First-principles data

trigonal HfPt₄S₂Se₈ (P-3m1), neutral Se monovacancy (site 4 of 4), 45-atom supercell, referenced to the pure elements
functional: PET-OMat-S+D3(BJ) (machine-learned potential)
defect formation energy: 2.08 eV